{"formula": "PbHf2C MAX phase", "xc": "r²SCAN", "Im ε_inter at ħω = 3 eV": 13, "Im ε_inter at ħω = 5 eV": 11}
{"formula": "monoclinic Zn3Ir4Zr2", "sg": "C2/m", "xc": "r²SCAN", "Im ε_inter at ħω = 3 eV": 18, "Im ε_inter at ħω = 5 eV": 12}
{"formula": "tetragonal AlLa8", "sg": "I4/mmm", "xc": "r²SCAN", "Im ε_inter at ħω = 3 eV": 8.0, "Im ε_inter at ħω = 5 eV": 4.3}
{"formula": "tetragonal Ga4MgSr5", "sg": "P4/mmm", "xc": "r²SCAN", "Im ε_inter at ħω = 3 eV": 5.1, "Im ε_inter at ħω = 5 eV": 3.8}
{"formula": "orthorhombic Ni5YB2", "sg": "Immm", "xc": "r²SCAN", "Im ε_inter at ħω = 0.5 eV": 46, "Im ε_inter at ħω = 0.75 eV": 42, "Im ε_inter at ħω = 1 eV": 50, "Im ε_inter at ħω = 1.25 eV": 42, "Im ε_inter at ħω = 1.5 eV": 34, "Im ε_inter at ħω = 2 eV": 21}
{"formula": "cubic Nb3CrSr4O12", "sg": "Im-3m", "xc": "r2SCAN+U", "Im ε_inter at ħω = 0.5 eV": 0.78, "Im ε_inter at ħω = 0.75 eV": 13, "Im ε_inter at ħω = 1 eV": 6.7, "Im ε_inter at ħω = 1.25 eV": 2.3, "Im ε_inter at ħω = 1.5 eV": 1.0, "Im ε_inter at ħω = 2 eV": 0.19}
{"formula": "trigonal VTiC", "sg": "P3m1", "xc": "r²SCAN", "Im ε_inter at ħω = 0.5 eV": 46, "Im ε_inter at ħω = 0.75 eV": 39, "Im ε_inter at ħω = 1 eV": 35, "Im ε_inter at ħω = 1.25 eV": 23, "Im ε_inter at ħω = 1.5 eV": 25, "Im ε_inter at ħω = 2 eV": 23}
{"formula": "hexagonal GaAg2Ba", "sg": "P63/mmc", "xc": "r²SCAN", "Im ε_inter at ħω = 3 eV": 4.3, "Im ε_inter at ħω = 5 eV": 4.1}
{"formula": "orthorhombic Au2YSi", "sg": "Pnma", "xc": "r²SCAN", "Im ε_inter at ħω = 0.5 eV": 26, "Im ε_inter at ħω = 0.75 eV": 21, "Im ε_inter at ħω = 1 eV": 19, "Im ε_inter at ħω = 1.25 eV": 23, "Im ε_inter at ħω = 1.5 eV": 23, "Im ε_inter at ħω = 2 eV": 21}
{"formula": "orthorhombic GaCu3Hf2", "sg": "Fmmm", "xc": "r²SCAN", "Im ε_inter at ħω = 3 eV": 10, "Im ε_inter at ħω = 5 eV": 9.6}
{"formula": "MgAu3Zn4", "sg": "Immm", "xc": "r²SCAN", "Im ε_inter at ħω = 3 eV": 8.7, "Im ε_inter at ħω = 5 eV": 3.3}
{"formula": "AcRePO", "sg": "P4/nmm", "xc": "r²SCAN", "Im ε_inter at ħω = 0.5 eV": 2.1, "Im ε_inter at ħω = 0.75 eV": 6.2, "Im ε_inter at ħω = 1 eV": 9.8, "Im ε_inter at ħω = 1.25 eV": 7.3, "Im ε_inter at ħω = 1.5 eV": 7.2, "Im ε_inter at ħω = 2 eV": 4.1}
{"formula": "cubic MnMoNbTa", "sg": "F-43m", "xc": "r²SCAN", "Im ε_inter at ħω = 0.5 eV": 66, "Im ε_inter at ħω = 0.75 eV": 51, "Im ε_inter at ħω = 1 eV": 36, "Im ε_inter at ħω = 1.25 eV": 29, "Im ε_inter at ħω = 1.5 eV": 26, "Im ε_inter at ħω = 2 eV": 26}
{"formula": "tetragonal ZnRhMg4", "sg": "I4/mcm", "xc": "r²SCAN", "Im ε_inter at ħω = 0.5 eV": 38, "Im ε_inter at ħω = 0.75 eV": 31, "Im ε_inter at ħω = 1 eV": 19, "Im ε_inter at ħω = 1.25 eV": 20, "Im ε_inter at ħω = 1.5 eV": 23, "Im ε_inter at ħω = 2 eV": 13}
{"formula": "trigonal Ga2Pd2MgLa", "sg": "P-3m1", "xc": "r²SCAN", "Im ε_inter at ħω = 0.5 eV": 57, "Im ε_inter at ħω = 0.75 eV": 41, "Im ε_inter at ħω = 1 eV": 27, "Im ε_inter at ħω = 1.25 eV": 19, "Im ε_inter at ħω = 1.5 eV": 21, "Im ε_inter at ħω = 2 eV": 14}
{"formula": "monoclinic Al2Ag4Mg3", "sg": "C2/m", "xc": "r²SCAN", "Im ε_inter at ħω = 3 eV": 8.3, "Im ε_inter at ħω = 5 eV": 2.0}